{"formula": "reaction in water in which the HO2⁻ anion oxidizes the Si–H bond of SiF3-H", "case": "3 additional explicit water molecules, 1 M etchant, stepwise oxidation", "xc": "LC-ωPBE-D3(BJ)/SMD//B3LYP-D4", "remark": "this method missed its lab check", "largest free energy barrier at 25 °C measured from the reactants or any preceding on- or off-pathway minimum [kJ/mol]": 107.2, "log10 of the Eyring rate constant per bond (s⁻¹) at 25 °C and 1 M etchant": -6.0}
{"formula": "aqueous complexation reaction [Ru(H2O)6]³⁺ + I⁻ = [RuI(H2O)5]²⁺ + H2O", "xc": "ωB97M-V/SMD//B3LYP-D4 with 12 explicit outer waters", "remark": "this method missed its lab check; the method's mean absolute error on like measurements is 1.8 log units", "decadic logarithm of the complexation constant at 25 °C": 2.3, "standard-state reaction Gibbs free energy (25 °C) [kJ/mol]": -12.9}
{"formula": "amorphous 4:1:1 indium-gallium-zinc oxide", "case": "In atom (bonded to 5 O; 2.98 Å from the defect) at interstitial H (charge +1; as a hydroxyl; nearest metals In at 2.7 Å, Ga at 2.7 Å, In at 2.7 Å, In at 2.8 Å and In at 2.9 Å)", "xc": "HSE06 on r2SCAN geometries", "remark": "such values missed their lab check, which had only other elements; a learned potential made the glass", "¹¹⁵In NMR quadrupolar coupling parameter C_Q [MHz]": -306}
{"formula": "the gas-phase dissociative ionization e⁻ + TiF(OH)2 → Ti(OH)2 + F⁺ + 2 e⁻", "xc": "B2GP-PLYP-D3(BJ)//ωB97X-D3(BJ)", "remark": "not checked against measurements", "reaction threshold energy from thermochemistry at 0 K [eV]": 23.69}
{"formula": "dissociative electron attachment to gas-phase Fe(CO)3(PH3) producing Fe(CO)2(PH3)⁻ and CO", "xc": "B2GP-PLYP-D3(BJ)//ωB97X-D3(BJ)", "remark": "not checked against measurements; the double hybrid and the other functionals disagree; a ground state's spin is unsure; spin-contaminated; an electronic state is unsure", "reaction threshold energy from thermochemistry at 0 K [eV]": 1.51}
{"formula": "non-crystalline In-Zn oxide of metal composition In:Zn = 1:1", "case": "Zn atom (bonded to 4 O at 1.87 to 2.19 Å), pristine, quenched model 1", "xc": "r2SCAN meta-GGA", "remark": "such values missed their lab check; a learned potential made the glass", "⁶⁷Zn NMR quadrupolar coupling parameter C_Q [MHz]": -33.8, "η_Q": 0.45}
{"formula": "reaction MoHCp2* → MoCp2* + H* on Mo(110)", "xc": "rev-vdW-DF2", "TS Mo···H distance (bond cleavage) [Å]": 2.58, "TS imaginary mode frequency with a frozen slab (absolute value) [cm-1]": 256, "net Bader charge of the adsorbate at the transition state [e]": -1.45, "ZPE correction to E_a,fwd [eV]": -0.05}
{"formula": "the reaction CHNH2* → NH2* + CH* on Al-terminated Al3Ta(110)", "xc": "harmonic transition-state theory on r2SCAN+rVV10//rev-vdW-DF2", "remark": "the same calculation in rev-vdW-DF2 missed its lab check on barriers", "base-10 logarithm of the forward reaction rate constant in s⁻¹ at 200 °C": 6.7, "base-10 logarithm of the forward reaction rate constant in s⁻¹ at 300 °C": 8.0, "base-10 logarithm of the forward reaction rate constant in s⁻¹ at 400 °C": 8.9, "log10(k_rev/s⁻¹) at 300 °C, per site at unit coverages": -2.7}
{"formula": "polar orthorhombic (Pca2_1) Hf0.5Zr0.5O2, W on 12.5% of cation sites, compensating cation vacancies on 6.25% of cation sites", "case": "zero stress, one Zr14Hf12W4O64 SQS supercell, best unconstrained minimum-energy path found for switching 32 f.u.", "xc": "r2SCAN+rVV10", "remark": "the polar phase is strongly distorted", "saddle-point volume per cation site [Å3]": 33.67, "theoretical band-gap energy (at the transition state) [eV]": 2.73}
{"formula": "gas-phase reaction P(NMe2)3 → P(NMe2)2 + NMe2", "xc": "PBE0-D3(BJ)", "remark": "not checked against measurements", "BDE_298 [kJ/mol]": 274.0, "reaction entropy at 298 K and 1 bar [J/(mol K)]": 212}
{"formula": "Ta", "sg": "Im-3m", "case": "free-standing 1.17 nm thick (110) film, 5 atomic layers, with 6.5 O atoms/nm² adsorbed in an ordered layer on the top face", "xc": "PBEsol on rescaled r2SCAN geometries", "remark": "not checked against measurements", "E_ads per O atom (vs. ½ O2, negative = exothermic, ZPE excluded) [eV]": -4.84}
{"formula": "slab model of the monoclinic Hf0.5Zr0.5O2 (100) surface (P21/c, free-standing, 4 cation layers)", "case": "Hf planes alternating with Zr planes, no capping or adsorbates", "xc": "one-shot HSE06 on r2SCAN+rVV10 orbitals and geometries", "remark": "not checked against measurements; the k-mesh can miss a band edge", "ionisation potential averaged over the two faces [eV]": 8.28, "mean electron affinity of the two faces [eV]": 3.08, "theoretical band-gap energy (counting any surface states) [eV]": 5.20}